Calculated properties

MnFe [P4/nmm] by RPA@PBEsol (remark: doubtful: it includes the strain energy of another functional's geometry) -> ΔE_f 0.1 eV/atom
Cd3SnPbSe5 [R3m] by DFT-PBEsol -> ΔE_f -0.5 eV/atom
Nb2Ga [I4/mmm] by OFR2 (remark: doubtful: it includes the strain energy of another functional's geometry) -> ΔE_f -0.2 eV/atom
HfSnMnN [Cmcm] by rVV10 -> ΔE_f -0.1 eV/atom